Q: What does ωB97M-V/C-PCM//B3LYP-D4 give for aqueous Ge–H oxidation of GeF3-H with H2O2 as the oxidant (microsolvated by 3 additional H2O, c(etchant) = 1 mol/L, oxidation in multiple steps) (remark: this method missed its lab check; the change with temperature is unreliable; probably too high, as this functional overestimates saddles with a long O-O bond; ωB97M-V's barriers for Ge and SiGe are far above those from measured etch rates)?
A: The log10 of the per-bond transition state theory rate in s⁻¹ at 80 °C in 1 M etchant is -4.0.

Q: What does PBE0-D3(BJ)/SMD//B3LYP-D4 give for the aqueous-phase scission of the Si-C linkage by H3PO4 in the Si(OSiH3)3-CH3 cluster representing a low-κ SiCOH dielectric (direct reaction in 1 M etchant without forming an adduct, 3 extra explicit solvent waters) (remark: this method missed its lab check; the change with temperature is unreliable)?
A: The log10 of the per-bond transition state theory rate in s⁻¹ at 80 °C in 1 M etchant is -16.6 and the log10 of the per-bond transition state theory rate in s⁻¹ at 160 °C in 1 M etchant is -13.3.

Task: estimate the r2SCAN-D4/SMD//B3LYP-D4 result for the aqueous cleavage of the Ge-Si bond of Ge(SiH3)3-SiH3 (a cluster model of SiGe) by HF (3 further explicit waters, etchant at 1 mol/L, direct path with no adduct) (remark: this method missed its lab check; the change with temperature is unreliable; ωB97M-V's barriers for Ge and SiGe are far above those from measured etch rates).
Answer: log10 of the per-bond transition state theory rate in s⁻¹ at 80 °C in 1 M etchant -17.9

Q: What does ωB97M-V/C-PCM//B3LYP-D4 give for OH⁻-induced splitting of Ga(OH)2(H2O)-NHGa(OH)2(H2O) (GaN model cluster) at its Ga–N bond under aqueous conditions (3 additional explicit water molecules, 1 M etchant, hydrolysis) (remark: this method missed its lab check; the change with temperature is unreliable; the metal has fewer neighbors than in many solids, so may react far more easily than its film; the metal may hold too few waters; ωB97M-V's barriers on metals are below measured ones; forms with a further bridge, which can be much lower, were left out)?
A: The log10 of the per-bond transition state theory rate in s⁻¹ at 80 °C in 1 M etchant is 4.0.